Calculated properties

LAK on r2SCAN geometries gives an O atom (neighbours Zn at 1.87 Å (which has 4 O), Zn at 1.90 Å (3 O), Zn at 1.91 Å (4 O); 2.73 Å from the defect) at an O vacancy (charge +1; the missing O was bonded to 4 Zn; nearest metals Zn at 1.9 Å, Zn at 2.0 Å, Zn at 2.8 Å, Zn at 2.9 Å and Zn at 3.2 Å) in amorphous InGaZnO_x (In/Ga/Zn molar ratio 1/3/6) (remark: a learned potential made the glass; this form is never the stable one in HSE06) a net s spin on the atom (in its PAW sphere) of 0.006 electrons and a net p spin on the atom (in its PAW sphere) of 0.070 electrons.
r2SCAN gives a Ga atom (neighbours O at 1.84, 1.85, 1.85 and 1.96 Å; nearest metal Ga at 3.04 Å; 4.51 Å from the defect) at an O vacancy (charge +1; the missing O was bonded to 3 Ga; nearest metals Ga at 1.6 Å, Ga at 2.0 Å, Ga at 2.1 Å, Zn at 3.1 Å and Ga at 3.1 Å) in amorphous gallium zinc oxide with an atomic Ga:Zn ratio of 5:1 (remark: a learned potential made the glass; this form is never the stable one in HSE06) a net s spin on the atom (in its PAW sphere) of 0.006 electrons, a net p spin on the atom (in its PAW sphere) of 0.003 electrons and a net d spin on the atom (in its PAW sphere) of 0.001 electrons.
r2SCAN predicts that a Zn atom (neighbours O at 1.79, 1.82 and 2.27 Å; nearest metal Zn at 2.90 Å; 2.9 Å from the defect) at an O vacancy (charge +1; the missing O was bonded to 1 In, 1 Ga and 2 Zn; nearest metals Zn at 2.1 Å, Ga at 2.2 Å, In at 2.4 Å, Zn at 2.9 Å and Zn at 2.9 Å) in low-density amorphous InGaZnO4 (4.75 g/cm³) (remark: a learned potential made the glass; this form is never the stable one in HSE06) has a net s spin on the atom (in its PAW sphere) of -0.005 electrons, a net p spin on the atom (in its PAW sphere) of 0.001 electrons and a net d spin on the atom (in its PAW sphere) of 0.016 electrons.
r2SCAN gives an In atom (neighbours O at 2.05, 2.11, 2.15, 2.18 and 2.40 Å; nearest metal In at 2.99 Å; 2.79 Å from the defect) at an O vacancy holding two H (charge +1; as two H on metals; the missing O was bonded to 2 In and 1 Ga; nearest metals Ga at 1.7 Å, In at 2.1 Å, Zn at 3.1 Å, In at 3.3 Å and Zn at 3.3 Å) in amorphous InGaZnO_x (In/Ga/Zn molar ratio 5/1/6) (remark: a learned potential made the glass; the structure isn't a minimum in HSE06; this form is never the stable one in HSE06) a net s spin on the atom (in its PAW sphere) of -0.002 electrons, a net p spin on the atom (in its PAW sphere) of -0.003 electrons and a net d spin on the atom (in its PAW sphere) of 0.000 electrons.
r2SCAN predicts that a Zn atom (neighbours O at 1.95, 2.10 and 2.16 Å; nearest metal Ga at 2.85 Å; 3.02 Å from the defect) with the most spin in its sphere at an O vacancy holding one H (charge 0; as H on metal; the missing O was bonded to 1 Ga and 3 Zn; nearest metals Ga at 1.8 Å, Zn at 2.1 Å, Zn at 2.2 Å, Zn at 3.0 Å and Ga at 3.3 Å) in amorphous gallium zinc oxide with an atomic Ga:Zn ratio of 1:2 (remark: a learned potential made the glass; this form is never the stable one in HSE06) has a net s spin on the atom (in its PAW sphere) of 0.148 electrons, a net p spin on the atom (in its PAW sphere) of 0.073 electrons and a net d spin on the atom (in its PAW sphere) of -0.011 electrons.
LAK on r2SCAN geometries predicts that a Ga atom (neighbours O at 1.82, 1.85, 1.90, 1.92 and 2.25 Å; nearest metal Ga at 2.82 Å; 4.59 Å from the defect) at an O vacancy (charge +1; the missing O was bonded to 3 Ga; nearest metals Ga at 1.9 Å, Ga at 2.2 Å, Ga at 2.6 Å, Ga at 2.7 Å and Ga at 2.9 Å) in Ga2O3 in the amorphous state (remark: a learned potential made the glass; this form is never the stable one in HSE06) has a net s spin on the atom (in its PAW sphere) of 0.006 electrons, a net p spin on the atom (in its PAW sphere) of 0.006 electrons and a net d spin on the atom (in its PAW sphere) of 0.001 electrons.
r2SCAN gives an In atom (neighbours O at 2.06, 2.17, 2.25 and 2.25 Å; nearest metal Zn at 2.94 Å; 3.85 Å from the defect) with the most spin in its sphere at an O vacancy holding one H (charge 0; as H on metal; the missing O was bonded to 1 In and 2 Ga; nearest metals In at 2.0 Å, Zn at 2.2 Å, In at 3.1 Å, Ga at 3.2 Å and Ga at 3.2 Å) in amorphous In-Ga-Zn oxide (In:Ga:Zn = 2:3:1) (remark: a learned potential made the glass; this form is never the stable one in HSE06) a net s spin on the atom (in its PAW sphere) of 0.135 electrons, a net p spin on the atom (in its PAW sphere) of 0.081 electrons and a net d spin on the atom (in its PAW sphere) of 0.009 electrons.
r2SCAN gives an O atom (neighbours Ga at 1.84 Å (which has 3 O), Zn at 1.89 Å (4 O), Zn at 2.01 Å (4 O), Zn at 2.41 Å (4 O); 2.44 Å from the defect) at an O vacancy (charge +1; the missing O was bonded to 1 Ga and 3 Zn; nearest metals Ga at 1.7 Å, Zn at 1.9 Å, Zn at 2.2 Å, Zn at 2.7 Å and Zn at 3.3 Å) in amorphous gallium zinc oxide with an atomic Ga:Zn ratio of 1:5 (remark: a learned potential made the glass; the structure isn't a minimum in HSE06; this form is never the stable one in HSE06) a net s spin on the atom (in its PAW sphere) of 0.003 electrons and a net p spin on the atom (in its PAW sphere) of 0.062 electrons.
HSE06 on r2SCAN geometries gives an O atom (neighbours Zn at 2.02 Å (which has 3 O), In at 2.05 Å (4 O), In at 2.07 Å (5 O); 2.37 Å from the defect) at an O vacancy holding two H (charge +1; as two H on metals; the missing O was bonded to 1 In and 3 Zn; nearest metals Zn at 1.8 Å, Zn at 1.9 Å, Zn at 2.1 Å, In at 2.6 Å and Ga at 3.2 Å) in amorphous In-Ga-Zn oxide (In:Ga:Zn = 1:1:4) (remark: a learned potential made the glass; this form is never the stable one in HSE06) a net s spin on the atom (in its PAW sphere) of 0.006 electrons and a net p spin on the atom (in its PAW sphere) of 0.086 electrons.
LAK on r2SCAN geometries predicts that a Ga atom (neighbours O at 1.87, 1.88, 1.91, 1.91 and 2.09 Å; nearest metal Ga at 2.86 Å; 4.74 Å from the defect) at an O vacancy holding one H (charge 0; as H on metal; the missing O was bonded to 3 Ga; nearest metals Ga at 1.9 Å, Ga at 1.9 Å, Ga at 2.0 Å, Ga at 3.1 Å and Ga at 3.6 Å) in amorphous indium gallium oxide with an atomic In:Ga ratio of 1:5 (remark: a learned potential made the glass; this form is never the stable one in HSE06) has a net s spin on the atom (in its PAW sphere) of 0.004 electrons, a net p spin on the atom (in its PAW sphere) of 0.001 electrons and a net d spin on the atom (in its PAW sphere) of 0.001 electrons.
HSE06 on r2SCAN geometries gives an O atom (neighbours Ga at 1.85 Å (which has 4 O), Ga at 1.87 Å (3 O), In at 2.19 Å (5 O); 2.65 Å from the defect) at an O vacancy (charge +1; the missing O was bonded to 3 In and 1 Ga; nearest metals Ga at 1.8 Å, In at 2.4 Å, In at 2.5 Å, In at 2.6 Å and Zn at 3.0 Å) in amorphous InGaZnO_x (In/Ga/Zn molar ratio 1/3/2) (remark: a learned potential made the glass; this form is never the stable one in HSE06) a net s spin on the atom (in its PAW sphere) of 0.008 electrons and a net p spin on the atom (in its PAW sphere) of 0.042 electrons.
r2SCAN predicts that an In atom (neighbours O at 2.12, 2.15, 2.17, 2.22, 2.39 and 2.54 Å; nearest metal Zn at 2.87 Å; 4.62 Å from the defect) at an O vacancy (charge +1; the missing O was bonded to 1 In and 2 Zn; nearest metals Zn at 2.0 Å, Zn at 2.3 Å, In at 2.3 Å, Ga at 3.3 Å and Ga at 3.5 Å) in amorphous InGaZnO_x (In/Ga/Zn molar ratio 1/1/2) (remark: a learned potential made the glass; it may ionize in a larger cell; this form is never the stable one in HSE06) has a net s spin on the atom (in its PAW sphere) of 0.007 electrons, a net p spin on the atom (in its PAW sphere) of 0.001 electrons and a net d spin on the atom (in its PAW sphere) of 0.001 electrons.